First-principles data

We ran DFT-PBE on Sr substituting for K in KO3Cl phase II (R3m) (1 in 7) (remark: doubtful) and found that its net μ$_{spin}$ per cell is 1 μ_B.